First-principles data

Ag2PdP2O7 (space group No. 15) / r²SCAN / strongest IR peak position: 999 1/cm / maximum IR mode intensity: 2493 km/mol / total infrared intensity: 7509 km/mol / maximum polar-mode LO frequency ωLO: 1183 1/cm
Hf2Hg (space group No. 139) / r²SCAN / Hf RMS displacement per axis at 298 K: 0.079 Å / Hg RMS displacement per axis at 298 K: 0.106 Å
CmCl3 (space group No. 176), 300 K / r²SCAN / frequency at 50% cumulative lattice thermal conductivity for 100 nm grains: 45 1/cm / frequency at 90% cumulative lattice thermal conductivity for 100 nm grains: 174 1/cm
cubic Laves phase LaAl2 (space group Fd-3m) / r²SCAN / ω_max: 312 1/cm / average phonon frequency: 177 1/cm / Debye temp. (from avg. phonon frequency): 339 K / largest phonon band gap: 53 1/cm / zero-point energy: 32.9 meV atom⁻¹ / isochoric specific heat capacity (298 K): 0.363 kJ/(kg K); vs expt.: Debye temperature 374 K (cubic Laves)